Calculated properties

Task: estimate the DFT-r2SCAN result for an O atom (bonded to 3 In and 1 Ga; 2.98 Å from the defect) at interstitial H (charge -1; as H on metal; nearest metals Zn at 1.6 Å, In at 1.9 Å, In at 3.1 Å, In at 3.3 Å and Zn at 3.5 Å) in amorphous In-Ga-Zn oxide (In:Ga:Zn = 2:1:3) (remark: not checked against measurements; a learned potential made the glass; usually not the lowest form at this charge; without the cell's charged background, about 0.2 eV higher per unit of positive charge; with the core hole its sign may differ).
Answer: initial-state O 1s binding-energy shift (relative to its element's mean in the defect-free film) -0.03 eV and initial-state O 1s binding-energy shift (relative to the same atom without the defect) 0.01 eV

Task: estimate the DFT-r2SCAN result for an O atom (bonded to 2 In and 1 Ga; 1.61 Å from the defect) at interstitial H (charge +1; as a hydroxyl; nearest metals In at 2.6 Å, Zn at 2.7 Å, In at 2.7 Å, Ga at 2.7 Å and In at 3.0 Å) in amorphous InGaZnO_x (In/Ga/Zn molar ratio 2/1/2) (remark: not checked against measurements; a learned potential made the glass; without the cell's charged background, about 0.2 eV higher per unit of positive charge; with the core hole its sign may differ).
Answer: initial-state O 1s binding-energy shift (relative to its element's mean in the defect-free film) -0.02 eV and initial-state O 1s binding-energy shift (relative to the same atom without the defect) 0.33 eV